DFT results

DFT (PBEsol) predicts that a neutral missing Y atom in Cs<sub>2</sub>LiYI<sub>6</sub> [#225] (calculated in a cell of 40 atoms) (remark: doubtful: the moment doesn't fit the electron count, so bands are partly filled on this k-mesh) has a net spin moment of the cell of 0.566 μB and a largest spin moment on one atom of 0.035 μB.

DFT-LDA gives NiSnSb [#31] a density of states within about 0.2 eV of the Fermi level of 0.344 states/eV per atom.